{"compound": "α-quartz SiO₂(10-10) with a vicinal silanol density of 7.6 nm⁻²", "system": "etch step (*O)Si(OH)3 + H2O(g) + H2O(g) → *OH + H2O(g) + Si(OH)4(g) (H2O breaking the last Si-O back bond, with a second H2O as the proton's relay; once the site has reacted with 2 H2O), 1.31 nm² surface cell", "method": "HSE06-D3(BJ)//r²SCAN+rVV10", "remark": "r2SCAN+rVV10 missed its lab check on barriers; a better way to the gas may need less; a higher saddle may lie on the way; other bonds change too", "maximum energy increase from any state to any later state along the reaction path, counting desorption [eV]": 2.31}
{"compound": "inward diffusion of Cl at the Ru(0001) surface", "system": "1.7 Cl atoms/nm², from its most stable site on the surface to that 2.15 to 4.3 Å deep", "method": "r²SCAN+rVV10 on rescaled rev-vdW-DF2 geometries", "remark": "not checked against measurements; the saddle leads to a state with a displaced host atom", "Ea (overall, without ZPE) [eV]": 9.50}